According to vdW-DF2, SiF4 adsorption on the pristine TiN(111) slab with Ti termination (coverage 1.08 per nm², reacted: split into SiF3 (on Ti) and F (on Ti), 1 Si-F bond opened) (remark: the same calculation in r2SCAN+rVV10 missed its lab check; other products may be lower) has a reactive adsorption energy from the gas (negative if exothermic) of -2.96 eV.

According to HSE06-D3//r²SCAN+rVV10, MoO2Cl2 on clean monoclinic ZrO2(001) (coverage 0.93 per nm², reacted: split into MoO2Cl (on O and Zr) and Cl (on Zr), 1 Mo-Cl bond opened) (remark: not checked against measurements; the surface is metastable, as it has a lower form; other products may be lower) has a reactive adsorption energy from the gas (negative if exothermic) of -4.00 eV.

According to HSE06-D3//r²SCAN+rVV10, aniline adsorbed on hydroxylated α-Al2O3(0001), with 5.1 terminal OH and 5.1 bridging OH per nm² (coverage 0.73 per nm², reacted: C6H8N (with H from the surface, unbound)) (remark: not checked against measurements; other products may be lower) has a reactive adsorption energy from the gas (negative if exothermic) of -1.80 eV.

According to rev-vdW-DF2, SF6 adsorbed on the bare (100) facet of Cu (coverage 0.99 per nm², reacted: split into SF3 (unbound) and 3 × F (on Cu), 3 S-F bonds opened) (remark: the same calculation in r2SCAN+rVV10 missed its lab check; other products may be lower) has a reactive adsorption energy from the gas (negative if exothermic) of -2.56 eV.

At the RPBE-D3//r²SCAN+rVV10 level, NH2/GaAs(110)-(OH,H) with one OH on every top Ga and one H on every top As (coverage 0.74 per nm², reacted: NH3 (with H from the surface, unbound)) (remark: not checked against measurements; the surface is metastable, as it has a lower form; other products may be lower) shows a reactive adsorption energy from the gas (negative if exothermic) of -2.23 eV.

At the vdW-DF2 level, GaMe3/Nb(110) (bare surface) (coverage 0.81 per nm², reacted: split into GaCH3 (on Nb) and 2 × CH3 (on Nb), 2 Ga-C bonds opened) (remark: the same calculation in r2SCAN+rVV10 missed its lab check; other products may be lower) shows a reactive adsorption energy from the gas (negative if exothermic) of -2.17 eV.

According to r²SCAN+rVV10, iPrOH adsorbed on bare GaN(10-10) (coverage 1.01 per nm², reacted: split into C3H7O (on Ga) and H (on N), 1 O-H bond opened) (remark: not checked against measurements; other products may be lower) has a reactive adsorption energy from the gas (negative if exothermic) of -2.58 eV.

At the HSE06-D3//r²SCAN+rVV10 level, HNMe2 adsorbed on α-quartz SiO2(10-10) with 7.6 vicinal silanols per nm² (coverage 0.76 per nm², reacted: C2H8N (with H from the surface, unbound)) (remark: the same calculation in r2SCAN+rVV10 missed its lab check; other products may be lower) shows a reactive adsorption energy from the gas (negative if exothermic) of -1.00 eV.

At the rev-vdW-DF2 level, SiH3[N(CH3)2] adsorbed on clean TiC(100) (coverage 0.82 per nm², reacted: split into SiC2H8N (on C and Ti) and H (on C), 1 Si-H bond opened) (remark: the same calculation in r2SCAN+rVV10 missed its lab check; other products may be lower) shows a reactive adsorption energy from the gas (negative if exothermic) of -2.43 eV.

According to r²SCAN+rVV10, GaEt3 adsorbed on bare rutile TiO2(110) (coverage 0.87 per nm², reacted: split into GaC4H10 (on O) and C2H5 (on O), 1 Ga-C bond opened) (remark: not checked against measurements; electrons probably enter the slab's conduction band, so it's sensitive to the cell and method; depends on the slab's thickness; other products may be lower) has a reactive adsorption energy from the gas (negative if exothermic) of -1.94 eV.

According to HSE06-D3//r²SCAN+rVV10, F2 adsorbed on hydroxylated wurtzite ZnO(10-10), with 3.0 terminal OH, 3.0 bridging OH and 3.0 H2O per nm² (coverage 0.75 per nm², reacted: split into OHF (with OH from the surface, unbound) and F (on Zn), 1 F-F bond opened) (remark: not checked against measurements; other products may be lower) has a reactive adsorption energy from the gas (negative if exothermic) of -2.17 eV.

According to r²SCAN+rVV10, HBr on clean monoclinic WO3(001) (coverage 0.92 per nm², reacted: split into Br (on W) and H (on O), 1 Br-H bond opened) (remark: not checked against measurements; other products may be lower) has a reactive adsorption energy from the gas (negative if exothermic) of -0.76 eV.

At the rev-vdW-DF2//r²SCAN+rVV10 level, tricarbonyl(1,3-cyclohexadiene)ruthenium adsorbed on bare Cu2O(111) (coverage 0.81 per nm², reacted: split into RuC3O3 (on Cu and O) and C6H8 (on Cu), 4 Ru-C bonds opened) (remark: not checked against measurements; other products may be lower) shows a reactive adsorption energy from the gas (negative if exothermic) of -1.42 eV.

At the HSE06-D3//r²SCAN+rVV10 level, CO on unpassivated Si(111) (2×2) with adatoms and rest atoms (coverage 0.65 per nm², reacted: its C on 2 Si, inserted into a surface bond, and in the surface 1 Si-Si bond opened) (remark: the same calculation in r2SCAN+rVV10 missed its lab check; other products may be lower) shows a reactive adsorption energy from the gas (negative if exothermic) of -0.68 eV.

According to r²SCAN+rVV10, MoF6 on hydroxylated β-Ga2O3(010) (5.8 terminal and 5.8 bridging OH per nm²) (coverage 0.73 per nm², reacted: split into MoOF5 (with O from the surface, on Ga) and F (on Ga), 1 Mo-F bond opened) (remark: not checked against measurements; other products may be lower) has a reactive adsorption energy from the gas (negative if exothermic) of -1.61 eV.

At the RPBE-D3//r²SCAN+rVV10 level, HBr-adsorbed slab of hydroxylated tetragonal SrTiO3(001), SrO-ended, with 3.3/nm² OH bridging pairs of Sr and 3.3/nm² lattice OH (coverage 0.83 per nm², reacted: split into Br (on Sr) and H (on O), 1 Br-H bond opened) (remark: not checked against measurements; the real surface's reconstruction is left out; the surface is metastable, as it has a lower form; other products may be lower) shows a reactive adsorption energy from the gas (negative if exothermic) of -2.13 eV.